Calculated properties

crystal; space group; case; theory; remark; substitutional energy [eV]
HfPtSi; Pnma, orthorhombic; Mn atom occupying a Si lattice site (Mn_Si), substitution level 1/8; r²SCAN+rVV10; -; 2.12
InAl3PAs3; Pmm2; Mg substituting for In, 1 in 4; HSE06; -; 0.39
LaCuO3; R-3c; P substituting for Cu, 1 in 8; HSE06; doubtful: the cells may differ in a second way, such as a distortion that only some of them made, so their differences needn't come from the stated change; -9.44
Na5NpO6; C2/m, monoclinic; N atom occupying an O lattice site (N_O) (site 1 of 2), substitution level 1/18; PBEsol; -; 5.24
ordered ZnS0.2Te0.8; Cm, monoclinic; Sb atom occupying a Zn lattice site (Sb_Zn) (next to 4 Te), substitution level 1/25; PBEsol; -; 2.66
marcasite-type ruthenium dinitride; -; Mo atom occupying a Ru lattice site (Mo_Ru), substitution level 1/8; r²SCAN+SOC; -; -0.57
lanthanum diphosphide; Cc, monoclinic; Sr atom occupying a La lattice site (Sr_La) (site 3 of 4), substitution level 1/8; LDA; doubtful: it includes the strain energy of another functional's geometry; 1.57
La2Ni3Si4Zn; C222, orthorhombic; Co atom occupying a Ni lattice site (Co_Ni) (5-fold site), substitution level 1/9; MACE-MPA-0 (machine-learned potential); -; 0.29
D022 NbPd3; -; Ag atom occupying a Pd lattice site (Ag_Pd) (site 1 of 2), substitution level 1/27; PBEsol; -; 0.92
InPt6W; P4/mmm, tetragonal; Sn atom occupying an In lattice site (Sn_In), substitution level 1/4; OFR2; doubtful: it includes the strain energy of another functional's geometry; 0.62
Co8Nb2TaW; P3m1, trigonal; Zr atom occupying a Nb lattice site (Zr_Nb) (next to 12 Co, 1 Nb and 3 W), substitution level 1/6; r²SCAN+SOC; doubtful: it includes the strain energy of another functional's geometry; -0.12
MoTaW2; P4/mmm, tetragonal; Sc atom occupying a Ta lattice site (Sc_Ta), substitution level 1/8; r²SCAN; -; 1.19
cubic antiperovskite BiNSr3; -; P atom occupying a N lattice site (P_N), substitution level 1/7; BEEF-vdW; doubtful: it includes the strain energy of another functional's geometry; -0.22
Ge2Si2Sn3; P1, triclinic; Al atom occupying a Si lattice site (Al_Si) (next to 3 Ge and 1 Si), substitution level 1/8; r²SCAN; -; -0.26
HfRu2Ge; Fm-3m; Sb substituting for Ge, 1 in 8; PBEsol; -; 1.09
Dion–Jacobson layered perovskite CsNb3O10Sr2; -; Ta atom occupying a Nb lattice site (Ta_Nb) (6-fold site), substitution level 1/6; vdW-DF3-opt2; doubtful: it includes the strain energy of another functional's geometry; -0.64